Simulation summary

With DFT-PBEsol, we obtain for Rb<sub>2</sub>SiF<sub>6</sub> in No. 225 (on the lattice of Cs2SiF6) a static dielectric constant of 11.5.